DFT results

[HSE] monoclinic zirconium dioxide, interstitial Zr, charge +3, spin 1/2, about C1 symmetry, nucleus: Zr with 7 O at 2.01 to 2.36 Å and 1 Zr at 2.57 Å, 2.57 Å from the atom with the most spin (remark: hardly checked against measurements for such a metal; the orbital term is left out, and may be large; the isotropic part lacks core polarization): ⁹¹Zr dipolar hyperfine term T (A∥ = a_iso + 2T) = -17.0 MHz